DFT results

Within B3LYP-D4/C-PCM, the second transition state in the aqueous cleavage of the Si-Si bond of Si(SiH3)(OH)F-SiH3 (a cluster model of silicon) by water (3 further explicit waters, in pure water, associative path; at this point: Si-Si breaks and 3 H transfers) is found to have a Si-Si bond distance (bond to the leaving group) of 3.535 angstrom and an absolute value of the imaginary frequency of 34 1/cm.
Within ωB97X-D3(BJ), the gas-phase oxidative addition Cu(hfac) + Si2H6 → Cu(SiH3)2(hfac) (hfac: hexafluoroacetylacetonate) (remark: the bond is only partly broken in the product) is found to have a cleaved Si-Si bond distance in the product of 2.56 angstrom, a Mayer bond order of the broken Si–Si bond in the product of 0.53, a Cu–Si internuclear separation for the product's new bond of 2.30 angstrom, a Mayer bond index for the Cu-Si bond formed in the product of 0.60 and a q_Hirshfeld(Cu) in the product of 0.40 e.
Within ωB97X-D3(BJ), the gas-phase oxidative-addition pathway from RhCl(CO)2 + Si2H6 to Rh(SiH3)2Cl(CO)2 is found to have a cleaved Si-Si bond distance in the product of 2.83 angstrom, a Mayer bond order of the broken Si–Si bond in the product of 0.17, a Rh–Si internuclear separation for the product's new bond of 2.33 angstrom, a Mayer bond index for the Rh-Si bond formed in the product of 0.90 and a q_Hirshfeld(Rh) in the product of 0.18 e.
Within B3LYP-D4/C-PCM, the second transition state in the aqueous cleavage of the Si-Si bond of SiH2F-SiH3 (a cluster model of silicon) by F⁻ (3 further explicit waters, etchant at 1 mol/L, associative path; at this point: Si-Si breaks) is found to have a Si-Si bond distance (bond to the leaving group) of 3.441 angstrom and an absolute value of the imaginary frequency of 48 1/cm.
Within B3LYP-D4/C-PCM, the transition state in the aqueous oxidation of the Si-Si bond of SiH3-SiH3 (a cluster model of silicon) by H2O2 with H3O⁺ (3 further explicit waters, etchant at 1 mol/L, its parts already together, one-step oxidation; at this point: 2 Si-O bonds form, Si-Si breaks, O-O breaks and 3 H transfers) is found to have a Si-Si bond distance (bond to the leaving group) of 2.445 angstrom, an absolute value of the imaginary frequency of 621 1/cm, an interatomic distance r(Si-O) for the developing bond of 2.119 angstrom and a bond angle between the attacking and departing groups of 69 degrees.
Within B3LYP-D4/C-PCM, the second transition state in the aqueous cleavage of the Si-Si bond of Si(SiH3)2(OH)-SiH3 (a cluster model of silicon) by water (helped by HF) (3 further explicit waters, etchant at 1 mol/L, associative path; at this point: Si-Si breaks and 2 H transfers) is found to have a Si-Si bond distance (bond to the leaving group) of 3.568 angstrom and an absolute value of the imaginary frequency of 42 1/cm.
Within B3LYP-D4/C-PCM, the second transition state in the aqueous oxidation of the Si-Si bond of Si(OH)2-Si on an edge of a ten-atom cage cut from silicon and capped with H, as on a (100) face (a cluster model of silicon) by H2O2 (3 further explicit waters, etchant at 1 mol/L, multistep oxidation; at this point: Si-O forms, Si-Si breaks, O-O breaks and 2 H transfers) is found to have a Si-Si bond distance (bond to the leaving group) of 2.512 angstrom and an absolute value of the imaginary frequency of 198 1/cm.
the gas-phase oxidative addition Ir(C2H4)(acac) + Si2H6 → Ir(C2H4)(SiH3)2(acac) (acac: acetylacetonate) was studied in ωB97X-D3(BJ) (remark: the bond is only partly broken in the product), where its cleaved Si-Si bond distance in the product equals 2.78 angstrom, its Mayer bond order of the broken Si–Si bond in the product equals 0.29, its Ir–Si internuclear separation for the product's new bond equals 2.31 angstrom and its q_Hirshfeld(Ir) in the product equals 0.13 e.
Within B3LYP-D4/C-PCM, the intermediate in the aqueous oxidation of the Si-Si bond of SiH2(OH)-SiF3 (a cluster model of silicon) by H2O2 (3 further explicit waters, etchant at 1 mol/L, multistep oxidation; at this point: with the bond whole) is found to have a Si-Si bond distance (bond to the leaving group) of 2.344 angstrom.
the second transition state in the aqueous oxidation of the Si-Si bond of SiH3-SiH3 (a cluster model of silicon) by H2O2 with F⁻ (3 further explicit waters, etchant at 1 mol/L, its parts already together, multistep oxidation; at this point: Si-O forms, Si-Si breaks, O-O breaks and H transfer) was studied in B3LYP-D4/C-PCM, where its Si-Si bond distance (bond to the leaving group) equals 2.441 angstrom and its absolute value of the imaginary frequency equals 571 1/cm.
Within ωB97X-D3(BJ), gaseous Si(SiH3) (name: (silyl)silicon) is found to have a R_Si–Si of 2.359 angstrom.
Within B3LYP-D4/C-PCM, the second transition state in the aqueous cleavage of the Si-Si bond of Si(OSiH3)(SiH3)2-SiH3 (a cluster model of silicon under its native oxide) by HF2⁻ (3 further explicit waters, etchant at 1 mol/L, direct path with no adduct; at this point: 2 H transfers) is found to have a Si-Si bond distance (bond to the leaving group) of 4.084 angstrom and an absolute value of the imaginary frequency of 758 1/cm.